Calculated properties

## Ga₂O₃ (amorphous)
PBEsol on r²SCAN+rVV10 cells results
remark: a learned potential made the glass
computed bandgap including band-tail states: 1.95 eV